Simulation summary

Sodium replacing indium in zinc blende InP (spin state with total moment 0 μB for defect charge 0 and 1 μB for defect charge -1) was studied in HISS (remark: the spin is unsure; one vibration describes it poorly; such values missed their lab check), where its ħΩ (charge 0, 0/-1 configuration coordinate) equals 31 meV, its Huang–Rhys S of the final charge state -1 after a vertical transition at the geometry of charge state 0 equals 68 and its ħΩ (charge -1, 0/-1 configuration coordinate) equals 26 meV.
Within hybrid DFT (HSE06), aluminum replacing titanium in anatase TiO2 (spin state with total moment 2 μB for defect charge +1 and 1 μB for defect charge 0) (remark: the same atoms are lower as another defect; such values missed their lab check) is found to have a ħΩ (charge +1, +1/0 configuration coordinate) of 37 meV, an E(q = 0, Req of q = +1) − E(q = 0, Req of q = 0) of 1.37 eV, a Huang–Rhys S of the final charge state 0 after a vertical transition at the geometry of charge state +1 of 29, a ħΩ (charge 0, +1/0 configuration coordinate) of 43 meV and a PL FWHM (0 K, electron capture, initial charge +1) of 0.59 eV.
Within hybrid DFT (HSE06), aluminum replacing scandium in bixbyite Sc2O3 (Sc site, CN = 6 (O), d_avg = 2.12 Å, M = 1 μB (q = +1), 0 μB (q = 0), metastable at q = +1) (remark: such values missed their lab check) is found to have a ħΩ (charge +1, +1/0 configuration coordinate) of 40 meV, an E(q = 0, Req of q = +1) − E(q = 0, Req of q = 0) of 1.41 eV, a Huang–Rhys S of the final charge state 0 after a vertical transition at the geometry of charge state +1 of 26, a ħΩ (charge 0, +1/0 configuration coordinate) of 49 meV and a PL FWHM (0 K, electron capture, initial charge +1) of 0.66 eV.
Ru on Cd's site in zinc-blende CdTe (F-43m) (net spin 3 μB at charge +1 and 4 μB at charge 0, in a metastable form at charge +1) was studied in DD-r2SCAN (remark: a lower electronic state was found; such values missed their lab check), where its ħΩ (charge +1, +1/0 configuration coordinate) equals 7 meV, its E(q = 0, Req of q = +1) − E(q = 0, Req of q = 0) equals 0.28 eV, its Huang–Rhys S of the final charge state 0 after a vertical transition at the geometry of charge state +1 equals 31, its ħΩ (charge 0, +1/0 configuration coordinate) equals 8 meV and its PL FWHM (0 K, electron capture, initial charge +1) equals 0.13 eV.
A pair made of fluorine replacing oxygen and a fluorine interstitial in ZnGaInO4 (#10) (ordered-cation cell, O site, neighbours 2 Ga + 2 Zn, d_avg = 1.99 Å, M = 2 μB (q = +2), M = 1 μB (q = +1), metastable at q = +1) was studied in DD-r2SCAN (remark: such values missed their lab check), where its ħΩ (charge +2, +2/+1 configuration coordinate) equals 29 meV, its E(q = +1, Req of q = +2) − E(q = +1, Req of q = +1) equals 1.33 eV, its Huang–Rhys S of the final charge state +1 after a vertical transition at the geometry of charge state +2 equals 40, its ħΩ (charge +1, +2/+1 configuration coordinate) equals 29 meV and its PL FWHM (0 K, electron capture, initial charge +2) equals 0.51 eV.